Relaxed structures from a DFT study of these cases:
- an O vacancy with added H near the interface of amorphous La2O3 on amorphous SiO2
- an O vacancy near the interface of amorphous La2O3 on amorphous SiO2

They can include metastable forms and reference structures, such as a clean host or a free molecule. Learned potentials proposed many of the starting structures, and made any amorphous part.

A periodic cell (La36O123Si35, charge +2), relaxed in r2SCAN:
194
Lattice="11 0 0 0 11 0 0 0 26.0342" pbc="T T T"
La 4.871 10.503 0.066
O 4.695 5.834 0.291
O 0.9 8.184 0.346
O 5.804 8.189 0.281
La 1.307 0.895 0.373
O 7.389 10.882 0.593
O 2.703 3.43 0.681
O 9.948 0.478 0.823
La 8.676 3.028 0.769
O 0.111 3.343 0.883
La 10.223 6.481 0.858
O 2.953 10.477 1.082
La 2.713 7.003 1.399
O 5.884 3.234 1.521
O 8.613 4.986 2.168
La 7.249 9.041 2.44
O 5.316 10.629 2.448
O 9.516 8.287 2.526
O 0.799 6.085 2.55
La 6.173 5.353 2.719
O 1.326 1.182 2.873
O 8.479 2.077 2.879
La 2.303 3.804 3.079
La 10.069 0.209 3.263
O 3.848 5.601 3.254
O 2.572 8.284 3.307
La 6.277 1.619 3.369
La 3.013 10.543 3.441
O 6.277 7.524 3.891
La 0.182 7.658 4.131
La 9.309 4.103 4.284
O 8.082 10.243 4.367
O 6.715 4.005 4.474
O 3.462 2.504 4.634
O 0.612 10.085 4.818
O 0.806 3.998 4.892
O 10.124 1.812 4.989
La 4.013 7.395 5.093
O 9.367 6.182 5.487
La 1.296 1.72 5.593
O 6.194 1.373 5.663
O 3.461 9.863 5.791
La 7.708 8.303 5.93
O 1.616 7.427 6.09
La 5.17 3.484 6.23
La 8.395 0.997 6.328
O 3.84 5.53 6.738
La 1.547 5.17 6.771
O 5.595 8.045 6.805
La 1.439 9.598 6.966
O 8.704 3.075 7.521
O 7.548 10.243 7.51
La 5.091 10.421 7.516
O 1.701 2.814 7.579
O 10.645 0.265 7.713
La 8.765 5.579 7.875
O 8.857 7.859 7.975
O 6.4 4.85 8.093
O 5.156 1.965 8.261
O 0 5.113 8.498
O 2.835 10.737 8.526
La 4.986 6.681 8.75
La 10.6 2.598 8.918
La 9.303 9.819 9.122
La 7.031 2.924 9.322
La 3.118 1.99 9.355
O 5.077 9.086 9.562
O 8.875 1.349 9.978
O 8.62 4.556 10.186
O 2.983 6.564 10.187
La 0.869 5.875 10.511
O 0.258 8.491 10.495
O 1.167 3.335 10.563
La 2.614 9.488 10.734
O 6.142 6.63 10.973
O 2.756 0.807 11.301
O 4.083 3.465 11.318
O 8.488 9.832 11.373
La 6.207 8.812 11.561
O 6.382 2.075 11.682
La 8.579 1.122 12.194
La 7.987 5.396 12.158
O 4.026 8.518 12.198
Si 5.305 3.105 12.296
La 1.92 2.571 12.516
La 4.165 6.246 12.524
O 10.531 6.215 12.642
La 10.208 8.743 12.636
O 5.904 4.45 12.912
O 10.959 1.428 12.974
O 1.846 5.109 12.977
O 1.437 9.618 13.029
O 8.776 3.352 13.255
O 8.225 7.608 13.348
O 4.535 2.263 13.609
Si 0.52 5.601 13.778
O 5.768 7.402 13.902
O 9.535 10.636 14.062
Si 4.719 0.833 14.214
Si 10.621 0.76 14.427
Si 2.017 10.088 14.423
O 3.438 10.989 14.357
O 6.165 0.363 14.622
O 10.8 4.401 14.607
Si 7.175 7.651 14.586
Si 9.458 3.452 14.706
O 0.926 6.785 14.856
O 0.99 0.155 15.126
O 9.963 2.006 15.282
O 3.495 6.291 15.325
O 2.473 8.844 15.341
O 7.3 9.107 15.34
O 8.335 4.066 15.719
O 7.595 6.577 15.738
Si 2.216 7.292 15.692
Si 6.779 10.468 15.942
O 5.708 4.782 16.088
Si 7.301 5.13 16.373
Si 4.273 5.401 16.502
O 7.883 0.342 16.707
O 3.191 4.25 16.895
O 5.464 10.321 16.865
O 2.089 7.261 17.309
O 0.979 2.932 17.696
O 4.505 6.407 17.754
O 7.58 5.128 17.978
Si 8.334 1.126 18.06
O 9.937 1.329 18.116
Si 2.415 3.538 18.131
O 7.583 2.553 18.18
Si 3.355 7.409 18.332
O 3.919 8.907 18.403
Si 5.184 9.886 18.411
O 3.396 2.337 18.586
Si 10.781 2.571 18.736
O 9.758 3.822 18.917
Si 8.136 3.913 18.891
O 6.533 9.172 18.998
O 4.83 0.217 19.252
O 2.036 4.564 19.333
O 7.901 0.325 19.383
Si 3.749 1.293 19.766
O 2.931 6.965 19.802
Si 7.592 9.888 20.016
O 2.424 0.501 20.248
O 0.415 2.194 20.186
O 9.019 9.16 20.283
O 7.593 4.033 20.411
Si 2.56 5.558 20.494
Si 1.092 0.993 21.046
O 4.376 2.172 20.981
O 3.899 4.851 21.06
O 0.001 10.815 21.129
O 0.367 8.228 21.213
Si 10.259 9.4 21.33
O 6.759 10.084 21.384
O 1.522 5.94 21.691
Si 4.388 3.539 21.839
Si 7.436 3.817 21.994
Si 1.362 7.475 22.251
O 2.9 8.056 22.29
O 5.86 3.823 22.412
O 1.62 1.513 22.488
O 8.023 2.38 22.496
O 8.107 5.038 22.803
O 9.588 9.394 22.794
Si 6.305 10.053 22.904
O 3.446 3.363 23.154
O 4.769 9.638 23.198
Si 3.867 8.324 23.536
O 6.399 0.524 23.576
Si 2.415 2.203 23.714
O 7.192 8.985 23.726
O 0.833 7.744 23.758
Si 7.561 1.644 23.874
O 4.849 7.115 23.966
Si 8.772 8.7 23.973
O 9.015 7.122 24.109
Si 8.304 5.663 24.277
O 8.812 0.861 24.564
O 1.277 2.988 24.601
O 0.927 10.317 24.741
O 3.326 1.359 24.754
O 6.976 2.687 24.936
O 3.017 8.659 24.892
O 6.873 5.935 25.041
Si 1.311 8.804 24.956
O 9.212 4.841 25.281
Si 5.579 6.861 25.422
O 9.157 9.329 25.415
La 4.855 3.556 25.586
O 1.31 5.518 25.842
Si 8.821 10.864 25.887
Si 1.299 3.938 25.98

A periodic cell (La36O123Si35, charge -2), relaxed in r2SCAN:
194
Lattice="11 0 0 0 11 0 0 0 26.0342" pbc="T T T"
Si 1.37 3.922 0.069
La 4.893 10.463 0.13
O 5.697 8.106 0.281
O 0.94 8.234 0.366
La 1.323 0.903 0.495
O 7.395 10.834 0.576
O 9.959 0.455 0.811
La 8.723 3.024 0.823
O 2.723 3.348 0.833
O 0.118 3.313 0.889
La 10.321 6.466 0.967
O 2.999 10.508 1.111
La 2.827 7.067 1.442
O 6.117 3.285 1.501
O 8.791 4.949 2.247
O 9.428 8.219 2.509
O 5.374 10.607 2.451
La 7.19 8.997 2.564
O 0.904 6.216 2.652
La 6.432 5.363 2.761
O 1.246 0.965 2.898
O 8.564 2.019 2.855
O 4.063 5.663 2.919
La 10.051 0.023 3.292
O 3.061 8.363 3.33
La 6.3 1.605 3.402
La 2.607 3.805 3.377
La 3.086 10.661 3.556
O 4.007 2.178 4.076
O 6.394 7.447 4.054
La 10.913 7.48 4.323
La 9.433 3.812 4.415
O 6.832 4.045 4.478
O 7.959 10.13 4.473
O 0.381 9.772 4.774
O 0.863 3.651 4.928
O 10.042 1.536 5.05
La 4.002 7.115 4.984
O 3.52 4.842 5.574
O 9.721 5.81 5.626
O 6.424 1.491 5.693
La 1.171 1.429 5.912
O 1.729 7.261 5.945
O 2.923 10.735 6.036
La 5.282 3.444 6.192
La 7.498 8.432 6.167
La 8.451 0.888 6.543
La 1.457 5.071 6.786
O 5.234 8.116 6.875
La 1.03 9.249 7.053
O 9.59 8.266 7.335
O 8.792 3.143 7.448
O 10.695 0.325 7.698
O 7.312 10.168 7.669
La 4.732 10.388 7.732
O 1.548 2.782 7.75
La 8.853 5.723 7.914
O 6.216 4.894 8.046
O 4.994 1.933 8.237
O 2.708 9.41 8.536
O 10.925 5.232 8.6
O 2.907 5.334 8.824
La 4.808 6.774 9.043
La 10.553 2.733 9.151
La 7.032 2.922 9.157
La 9.304 9.764 9.243
La 3.22 2.925 9.382
O 8.801 1.321 9.948
O 5.038 9.2 9.887
O 8.642 4.404 10.057
La 1.154 5.937 10.498
O 0.21 8.885 10.476
O 1.181 3.586 10.719
O 2.676 1.11 10.849
La 2.567 9.652 10.763
O 3.04 7.22 11.136
O 5.908 6.494 11.166
O 6.573 2.644 11.491
O 8.491 9.968 11.511
O 4.112 3.823 11.557
La 6.424 8.796 11.575
La 7.989 5.389 11.968
La 8.463 1.194 12.211
Si 5.389 3.249 12.412
La 2.092 2.465 12.559
La 10.204 8.739 12.629
O 10.72 6.259 12.655
La 4.207 6.122 12.806
O 10.972 1.502 12.879
O 1.503 9.568 13.053
O 8.845 3.458 13.231
O 4.713 2.051 13.312
O 5.948 4.505 13.254
O 1.933 4.955 13.274
Si 5.033 0.381 13.413
O 8.158 7.561 13.38
Si 0.588 5.622 13.867
O 5.647 7.784 13.877
O 3.517 0.028 14.08
O 9.613 10.687 14.063
Si 10.676 0.844 14.344
Si 2.154 10.204 14.364
Si 7.093 7.755 14.587
O 6.167 0.423 14.683
Si 9.452 3.544 14.706
O 10.701 4.595 14.773
O 1.008 6.861 14.912
O 1.096 0.305 15.008
O 10.011 2.089 15.226
O 2.529 8.977 15.39
O 7.362 9.138 15.418
O 3.563 6.423 15.458
O 8.262 4.07 15.716
O 7.348 6.586 15.707
Si 2.257 7.435 15.746
Si 6.725 10.531 15.897
O 5.628 4.74 16.244
Si 7.23 5.131 16.363
Si 4.24 5.455 16.622
O 7.838 0.353 16.761
O 5.467 10.234 16.896
O 3.088 4.367 16.977
O 2.103 7.4 17.369
O 0.98 2.911 17.75
O 4.482 6.433 17.897
O 7.608 5.177 17.965
Si 8.303 1.159 18.061
O 9.913 1.352 18.131
O 7.58 2.602 18.194
Si 2.382 3.575 18.191
Si 3.339 7.468 18.426
Si 5.212 9.91 18.44
O 3.422 2.422 18.633
O 3.94 8.939 18.584
Si 10.764 2.572 18.767
O 9.771 3.85 18.927
Si 8.146 3.961 18.883
O 6.554 9.21 19.069
O 4.861 0.274 19.251
O 7.898 0.405 19.428
O 1.96 4.558 19.422
Si 3.789 1.346 19.779
O 2.838 6.975 19.857
Si 7.619 9.957 20.041
O 0.379 2.193 20.229
O 2.453 0.571 20.264
O 9.057 9.23 20.261
O 7.629 4.085 20.413
Si 2.515 5.563 20.557
O 4.426 2.205 21.001
Si 1.124 1.029 21.088
O 3.873 4.866 21.084
O 0.324 8.213 21.241
O 0.078 10.811 21.169
Si 10.267 9.432 21.347
O 6.829 10.152 21.429
O 1.504 5.95 21.774
Si 4.413 3.569 21.869
Si 7.47 3.834 21.996
Si 1.339 7.503 22.293
O 2.857 8.126 22.268
O 5.893 3.893 22.383
O 1.65 1.566 22.52
O 8.025 2.374 22.47
O 8.177 5.013 22.821
O 9.547 9.459 22.779
Si 6.297 10.129 22.922
O 4.744 9.721 23.101
O 3.497 3.368 23.184
Si 3.866 8.404 23.485
O 6.366 0.6 23.583
Si 2.462 2.218 23.775
O 4.902 7.221 23.829
O 0.825 7.784 23.792
O 7.167 9.071 23.776
Si 7.571 1.677 23.883
O 8.983 7.159 23.976
Si 8.751 8.736 23.964
Si 8.322 5.701 24.283
O 8.796 0.842 24.55
O 1.365 3.026 24.669
O 0.961 10.366 24.738
O 3.381 1.357 24.779
O 7.023 2.757 24.909
O 3.041 8.702 24.856
O 6.871 5.984 24.984
Si 1.332 8.857 24.983
O 9.227 4.939 25.326
Si 5.523 6.844 25.314
O 9.193 9.323 25.395
La 4.867 3.499 25.721
O 1.385 5.498 25.95
Si 8.829 10.849 25.89
O 4.55 5.779 26.026

A periodic cell (La36O123Si35, charge +1, net moment 1 μB), relaxed in r2SCAN:
194
Lattice="11 0 0 0 11 0 0 0 26.0342" pbc="T T T"
La 4.883 10.499 0.084
O 4.68 5.835 0.28
O 5.806 8.182 0.289
La 1.315 0.896 0.378
O 0.907 8.186 0.353
O 7.393 10.882 0.596
O 2.704 3.423 0.684
O 9.952 0.482 0.824
La 8.678 3.031 0.787
O 0.112 3.34 0.886
La 10.226 6.484 0.876
O 2.963 10.48 1.086
La 2.716 7.003 1.417
O 5.888 3.247 1.521
O 8.626 4.985 2.178
O 9.519 8.272 2.517
La 7.263 9.051 2.466
O 5.324 10.634 2.458
O 0.802 6.089 2.562
La 6.187 5.37 2.723
O 1.329 1.177 2.86
O 8.477 2.075 2.887
La 2.328 3.795 3.091
O 3.858 5.602 3.244
La 10.083 0.217 3.27
O 2.582 8.289 3.313
La 6.266 1.638 3.386
La 3.015 10.549 3.456
O 6.284 7.531 3.896
La 0.182 7.658 4.151
La 9.324 4.1 4.308
O 8.107 10.23 4.383
O 6.727 4.038 4.473
O 3.498 2.461 4.597
O 0.62 10.089 4.819
O 0.845 3.988 4.903
O 10.149 1.813 4.98
La 4.017 7.403 5.109
O 9.429 6.173 5.48
La 1.315 1.723 5.615
O 6.252 1.417 5.659
O 3.466 9.868 5.794
La 7.705 8.319 5.968
O 1.629 7.433 6.091
La 5.195 3.506 6.244
La 8.434 0.99 6.348
O 3.848 5.523 6.71
La 1.556 5.184 6.795
O 5.59 8.052 6.818
La 1.437 9.605 6.986
O 8.768 3.089 7.493
O 7.543 10.241 7.51
O 1.723 2.826 7.579
La 5.083 10.415 7.553
O 10.658 0.278 7.701
La 8.788 5.583 7.892
O 8.89 7.869 7.962
O 6.419 4.858 8.059
O 5.166 1.97 8.246
O 0.011 5.09 8.511
O 2.827 10.753 8.509
La 4.98 6.682 8.788
La 10.624 2.583 8.944
La 9.311 9.819 9.165
La 7.062 2.927 9.294
La 3.136 2.027 9.368
O 5.062 9.084 9.57
O 8.895 1.341 9.977
O 2.938 6.504 10.081
O 8.639 4.582 10.17
La 0.879 5.776 10.545
O 0.206 8.6 10.471
O 1.196 3.326 10.586
La 2.561 9.499 10.743
O 6.118 6.616 10.986
O 2.734 0.805 11.261
O 4.109 3.511 11.279
O 8.44 9.833 11.379
O 6.505 2.278 11.581
La 6.151 8.825 11.623
La 8.554 1.129 12.214
La 7.948 5.375 12.163
O 3.938 8.414 12.155
Si 5.315 3.121 12.287
La 2.001 2.516 12.576
La 4.151 6.203 12.559
La 10.187 8.745 12.645
O 10.532 6.212 12.65
O 10.972 1.461 12.968
O 5.858 4.468 12.975
O 1.828 5.067 13.006
O 1.409 9.618 13.015
O 8.779 3.363 13.266
O 8.197 7.592 13.343
O 4.599 2.13 13.431
Si 4.825 0.531 13.682
Si 0.507 5.595 13.798
O 5.74 7.455 13.906
O 9.542 10.652 14.029
O 3.416 0.033 14.27
Si 10.636 0.767 14.413
Si 2.058 10.12 14.382
O 6.152 0.342 14.621
Si 7.158 7.665 14.595
Si 9.448 3.451 14.723
O 10.769 4.429 14.656
O 0.93 6.793 14.853
O 0.989 0.148 15.108
O 9.966 2.003 15.279
O 3.491 6.293 15.333
O 2.491 8.855 15.302
O 7.315 9.097 15.37
O 8.313 4.039 15.74
O 7.569 6.55 15.716
Si 2.221 7.319 15.678
Si 6.732 10.483 15.901
O 5.684 4.777 16.118
Si 7.28 5.115 16.375
Si 4.254 5.405 16.518
O 7.849 0.343 16.697
O 3.159 4.271 16.921
O 5.471 10.251 16.887
O 2.082 7.298 17.297
O 0.967 2.916 17.701
O 4.485 6.418 17.767
Si 8.307 1.115 18.038
O 7.573 5.125 17.982
O 9.913 1.323 18.104
Si 2.396 3.529 18.14
O 7.565 2.546 18.198
Si 3.333 7.421 18.338
Si 5.184 9.871 18.425
O 3.901 8.91 18.466
O 3.389 2.343 18.603
Si 10.761 2.554 18.73
O 9.748 3.813 18.922
Si 8.125 3.906 18.892
O 6.511 9.147 19.06
O 4.838 0.217 19.26
O 7.899 0.31 19.37
O 2.001 4.537 19.358
Si 3.755 1.289 19.766
O 2.88 6.951 19.795
Si 7.59 9.888 20.027
O 0.393 2.171 20.183
O 2.429 0.5 20.258
O 9.017 9.154 20.297
O 7.591 4.038 20.417
Si 2.539 5.545 20.497
Si 1.091 0.987 21.046
O 4.378 2.169 20.988
O 3.891 4.85 21.052
O 0.013 10.799 21.144
O 0.359 8.212 21.225
Si 10.258 9.391 21.34
O 6.793 10.128 21.413
O 1.519 5.926 21.712
Si 4.382 3.541 21.835
Si 7.429 3.817 21.998
Si 1.361 7.465 22.26
O 2.898 8.05 22.291
O 5.853 3.831 22.416
O 1.612 1.522 22.488
O 8.008 2.376 22.501
O 8.106 5.03 22.814
O 9.589 9.389 22.806
Si 6.306 10.067 22.917
O 3.44 3.37 23.152
O 4.768 9.641 23.184
Si 3.87 8.328 23.533
O 6.383 0.532 23.61
Si 2.411 2.209 23.713
O 7.188 8.996 23.744
O 0.836 7.739 23.767
Si 7.557 1.647 23.886
O 4.858 7.124 23.963
Si 8.768 8.701 23.983
O 9.003 7.122 24.113
Si 8.301 5.66 24.286
O 8.809 0.857 24.564
O 1.275 2.993 24.603
O 0.93 10.315 24.743
O 3.324 1.364 24.75
O 6.984 2.698 24.945
O 3.023 8.662 24.89
O 6.867 5.928 25.047
Si 1.317 8.803 24.962
O 9.213 4.845 25.291
Si 5.575 6.86 25.423
O 9.162 9.329 25.422
La 4.856 3.557 25.591
O 1.314 5.517 25.853
Si 8.825 10.865 25.891
Si 1.3 3.937 25.988

A periodic cell (HLa36O123Si35, charge +3), relaxed in r2SCAN:
195
Lattice="11 0 0 0 11 0 0 0 26.0342" pbc="T T T"
La 4.852 10.521 0.042
O 4.701 5.849 0.311
O 0.892 8.195 0.338
O 5.804 8.202 0.284
La 1.296 0.904 0.367
O 7.384 10.895 0.605
O 2.707 3.455 0.683
O 9.943 0.492 0.827
La 8.678 3.038 0.752
La 10.222 6.492 0.829
O 0.115 3.36 0.889
O 2.942 10.485 1.083
La 2.707 7.032 1.383
O 5.873 3.24 1.525
O 8.601 5.008 2.159
La 7.221 9.049 2.417
O 5.301 10.638 2.446
O 0.793 6.103 2.538
O 9.508 8.351 2.552
La 6.152 5.357 2.706
O 1.31 1.189 2.898
O 8.472 2.09 2.871
La 2.27 3.846 3.063
La 10.04 0.201 3.253
La 6.277 1.621 3.344
O 3.833 5.622 3.271
O 2.554 8.302 3.314
La 3.011 10.556 3.43
O 6.255 7.534 3.902
La 0.165 7.67 4.116
La 9.284 4.116 4.257
O 8.034 10.273 4.363
O 6.702 3.995 4.467
O 3.414 2.565 4.657
O 0.57 10.095 4.836
O 0.762 4.029 4.884
O 10.086 1.827 4.995
La 3.985 7.401 5.084
La 1.262 1.738 5.548
O 9.308 6.201 5.5
O 6.123 1.363 5.673
O 3.422 9.897 5.816
La 7.675 8.296 5.896
O 1.579 7.441 6.103
La 5.137 3.49 6.199
La 8.337 1.005 6.297
La 1.52 5.178 6.761
O 3.813 5.544 6.758
O 5.561 8.063 6.805
La 1.397 9.614 6.957
O 7.499 10.264 7.517
La 5.06 10.432 7.506
O 1.667 2.808 7.581
O 8.629 3.049 7.559
O 10.585 0.27 7.751
La 8.737 5.575 7.86
O 8.761 7.849 7.993
O 6.382 4.856 8.104
O 5.076 2.002 8.279
O 10.977 5.09 8.504
O 2.787 10.746 8.593
La 4.989 6.682 8.721
La 10.528 2.572 8.916
La 9.222 9.824 9.097
La 3.047 1.999 9.288
La 6.983 2.938 9.344
O 5.033 9.072 9.586
O 8.804 1.355 10.01
O 8.601 4.536 10.198
O 2.939 6.669 10.178
La 0.821 5.909 10.49
O 0.277 8.346 10.492
O 1.171 3.213 10.585
La 2.654 9.244 10.659
O 6.138 6.612 10.979
O 4.017 3.411 11.385
O 8.497 9.815 11.373
O 3.045 0.708 11.455
H 4.005 0.782 11.533
La 6.226 8.781 11.577
O 6.231 1.901 11.739
La 8.535 1.093 12.218
La 7.995 5.396 12.166
O 4.051 8.47 12.223
Si 5.261 3.043 12.341
La 1.87 2.694 12.591
La 4.199 6.217 12.556
O 10.516 6.206 12.648
La 10.226 8.734 12.627
O 10.992 1.407 12.917
O 5.937 4.385 12.86
O 1.844 5.133 12.948
O 1.487 9.615 12.95
O 8.775 3.323 13.237
O 8.239 7.628 13.341
O 4.487 2.293 13.714
Si 0.517 5.602 13.773
O 5.807 7.331 13.902
O 9.58 10.614 14.035
Si 4.745 0.861 14.306
O 3.53 10.913 14.344
Si 10.668 0.742 14.381
Si 2.073 10.065 14.353
O 10.851 4.33 14.539
Si 7.201 7.648 14.592
O 6.215 0.438 14.679
Si 9.475 3.424 14.682
O 0.919 6.751 14.872
O 1.06 0.158 15.046
O 9.993 1.977 15.24
O 3.502 6.264 15.308
O 2.472 8.808 15.278
O 7.271 9.121 15.312
O 8.381 4.078 15.695
O 7.647 6.587 15.743
Si 2.227 7.271 15.684
Si 6.807 10.482 15.967
O 5.745 4.796 16.061
Si 7.339 5.134 16.366
Si 4.303 5.394 16.494
O 7.943 0.307 16.734
O 3.234 4.233 16.891
O 5.484 10.355 16.878
O 2.115 7.265 17.297
O 1.003 2.94 17.69
O 4.53 6.412 17.732
O 7.607 5.119 17.967
Si 8.373 1.119 18.08
O 9.973 1.329 18.125
Si 2.441 3.537 18.131
O 7.618 2.547 18.167
Si 3.382 7.412 18.321
O 3.941 8.911 18.383
Si 5.2 9.896 18.421
O 3.41 2.332 18.596
Si 10.811 2.579 18.74
O 9.782 3.826 18.917
Si 8.16 3.908 18.89
O 6.554 9.185 18.994
O 4.842 0.216 19.273
O 2.061 4.578 19.317
O 7.924 0.337 19.407
Si 3.757 1.29 19.781
O 2.963 6.97 19.792
Si 7.605 9.894 20.026
O 0.448 2.209 20.19
O 2.433 0.495 20.26
O 9.028 9.163 20.294
O 7.608 4.03 20.405
Si 2.576 5.568 20.487
O 4.377 2.173 20.996
Si 1.103 0.998 21.052
O 3.904 4.853 21.066
O 10.999 10.834 21.139
O 0.381 8.248 21.21
Si 10.268 9.413 21.337
O 6.758 10.083 21.387
O 1.53 5.954 21.675
Si 4.395 3.544 21.845
Si 7.444 3.826 21.99
Si 1.371 7.485 22.243
O 2.91 8.064 22.29
O 5.87 3.83 22.412
O 1.632 1.518 22.496
O 8.031 2.392 22.502
O 8.109 5.052 22.799
O 9.6 9.396 22.804
Si 6.309 10.058 22.907
O 3.46 3.369 23.169
O 4.774 9.645 23.218
Si 3.871 8.328 23.54
O 6.401 0.531 23.577
Si 2.423 2.21 23.718
O 7.196 8.991 23.731
O 0.839 7.751 23.751
Si 7.561 1.654 23.873
O 4.846 7.116 23.977
Si 8.775 8.709 23.979
O 9.019 7.13 24.131
Si 8.303 5.671 24.274
O 8.808 0.874 24.573
O 1.282 2.994 24.606
O 0.927 10.329 24.74
O 3.329 1.366 24.768
O 6.972 2.694 24.939
O 3.016 8.667 24.896
Si 1.31 8.814 24.946
O 6.873 5.938 25.047
O 9.214 4.846 25.276
Si 5.583 6.87 25.428
O 9.153 9.339 25.424
La 4.856 3.574 25.574
O 1.305 5.532 25.84
Si 8.814 10.874 25.891
Si 1.301 3.951 25.978

A periodic cell (HLa36O123Si35, charge +3), relaxed in r2SCAN:
195
Lattice="11 0 0 0 11 0 0 0 26.0342" pbc="T T T"
La 4.854 10.51 0.046
O 4.713 5.833 0.318
O 0.896 8.178 0.347
O 5.81 8.192 0.281
La 1.296 0.896 0.365
O 7.385 10.889 0.608
O 2.706 3.458 0.692
O 9.943 0.482 0.826
La 8.674 3.024 0.757
La 10.22 6.477 0.832
O 0.115 3.347 0.892
O 2.943 10.485 1.082
La 2.708 6.993 1.387
O 5.881 3.207 1.534
O 8.597 4.991 2.166
La 7.223 9.028 2.409
O 5.303 10.62 2.449
O 0.788 6.07 2.543
O 9.511 8.338 2.561
La 6.151 5.322 2.723
O 1.316 1.186 2.899
O 8.482 2.079 2.876
La 2.256 3.811 3.079
La 10.05 0.188 3.252
O 3.828 5.59 3.274
O 2.558 8.278 3.305
La 6.298 1.584 3.364
La 3.004 10.54 3.427
O 6.259 7.513 3.89
La 0.171 7.644 4.114
La 9.286 4.101 4.264
O 8.027 10.284 4.349
O 6.697 3.953 4.482
O 3.4 2.542 4.689
O 0.583 10.073 4.825
O 0.763 4.014 4.917
O 10.099 1.81 4.992
La 4.001 7.386 5.073
O 9.287 6.197 5.486
La 1.259 1.722 5.593
O 6.119 1.327 5.71
O 3.433 9.874 5.8
La 7.694 8.294 5.886
O 1.588 7.417 6.098
La 5.117 3.453 6.217
La 8.361 0.999 6.304
La 1.55 5.163 6.779
O 3.837 5.541 6.751
O 5.588 8.047 6.792
La 1.413 9.588 6.938
O 8.661 3.052 7.545
O 7.525 10.262 7.523
La 5.08 10.439 7.478
O 1.704 2.795 7.629
O 10.622 0.274 7.722
La 8.732 5.573 7.845
O 8.798 7.85 7.976
O 6.384 4.832 8.104
O 5.047 1.969 8.313
O 10.967 5.104 8.486
O 2.825 10.695 8.577
La 5.003 6.669 8.705
La 10.546 2.605 8.927
La 9.267 9.823 9.088
La 6.989 2.91 9.323
La 3.028 1.925 9.368
O 5.043 9.048 9.562
O 8.843 1.354 9.995
O 2.924 6.696 10.144
O 8.595 4.536 10.196
La 0.791 5.921 10.484
O 0.259 8.376 10.489
O 1.11 3.366 10.618
La 2.688 9.188 10.574
O 6.133 6.625 10.985
O 3.98 3.323 11.347
O 2.536 0.705 11.45
O 8.505 9.827 11.358
La 6.237 8.803 11.55
O 6.312 1.98 11.695
H 1.903 0.207 12.002
La 8.559 1.117 12.203
La 7.96 5.386 12.154
O 4.06 8.514 12.208
Si 5.247 3.028 12.298
La 1.826 2.81 12.609
La 4.193 6.265 12.574
La 10.202 8.752 12.622
O 10.479 6.233 12.666
O 5.859 4.401 12.829
O 1.839 5.24 12.949
O 0.027 1.406 12.969
O 1.476 9.674 12.965
O 8.777 3.331 13.243
O 8.197 7.645 13.312
O 4.493 2.255 13.656
Si 0.495 5.643 13.78
O 5.776 7.352 13.935
O 9.546 10.638 14.03
Si 4.719 0.833 14.274
Si 10.648 0.74 14.417
Si 2.036 10.064 14.402
O 3.466 10.945 14.386
O 10.875 4.32 14.507
Si 7.19 7.659 14.589
O 6.182 0.397 14.655
Si 9.483 3.432 14.685
O 0.878 6.758 14.918
O 0.994 0.101 15.125
O 9.984 1.989 15.263
O 3.478 6.25 15.321
O 2.468 8.785 15.274
O 7.288 9.119 15.326
O 8.399 4.097 15.699
O 7.657 6.589 15.723
Si 2.208 7.258 15.707
Si 6.795 10.479 15.961
O 5.75 4.807 16.062
Si 7.346 5.145 16.365
Si 4.303 5.39 16.5
O 7.921 0.329 16.717
O 3.244 4.222 16.901
O 5.48 10.339 16.88
O 2.107 7.264 17.318
O 1.007 2.931 17.691
O 4.528 6.412 17.735
O 7.614 5.128 17.967
Si 8.363 1.124 18.07
O 9.965 1.327 18.119
Si 2.443 3.53 18.138
O 7.615 2.555 18.166
Si 3.382 7.409 18.335
O 3.939 8.908 18.396
Si 5.201 9.889 18.425
O 3.412 2.328 18.609
Si 10.81 2.571 18.737
O 9.787 3.823 18.913
Si 8.165 3.913 18.888
O 6.554 9.176 19
O 4.846 0.211 19.275
O 2.057 4.575 19.318
O 7.917 0.333 19.393
Si 3.76 1.282 19.79
O 2.97 6.962 19.805
Si 7.606 9.894 20.025
O 0.446 2.197 20.186
O 2.437 0.487 20.266
O 9.03 9.166 20.296
O 7.616 4.031 20.405
Si 2.574 5.558 20.493
O 4.383 2.16 21.007
Si 1.105 0.993 21.055
O 3.901 4.838 21.067
O 0.003 10.827 21.148
O 0.381 8.239 21.216
Si 10.27 9.407 21.342
O 6.762 10.087 21.388
O 1.529 5.944 21.681
Si 4.399 3.535 21.85
Si 7.449 3.818 21.989
Si 1.37 7.476 22.249
O 2.909 8.054 22.296
O 5.875 3.828 22.409
O 1.634 1.519 22.496
O 8.029 2.38 22.498
O 8.12 5.04 22.8
O 9.602 9.388 22.809
Si 6.311 10.049 22.907
O 3.468 3.364 23.176
O 4.776 9.632 23.217
Si 3.871 8.317 23.545
O 6.401 0.52 23.584
Si 2.426 2.206 23.721
O 7.198 8.977 23.726
O 0.84 7.739 23.759
Si 7.561 1.645 23.873
O 4.844 7.103 23.982
Si 8.776 8.698 23.981
O 9.023 7.12 24.135
Si 8.308 5.66 24.275
O 8.809 0.864 24.573
O 1.285 2.987 24.611
O 0.925 10.314 24.748
O 3.329 1.359 24.771
O 6.975 2.688 24.936
O 3.019 8.658 24.901
O 6.876 5.926 25.043
Si 1.312 8.8 24.955
O 9.216 4.835 25.281
Si 5.587 6.856 25.43
O 9.148 9.329 25.428
La 4.858 3.555 25.588
O 1.295 5.523 25.837
Si 8.813 10.865 25.892
Si 1.299 3.943 25.983
